{"compound": "strontium indium selenide SrIn2Se4", "space_group": "I422", "method": "r²SCAN+D3(BJ)", "calculated band-gap energy [eV]": 2.3}
{"compound": "BrCdCl2K", "space_group": "P4/mmm", "method": "GAM", "volume [A^3/atom]": 32}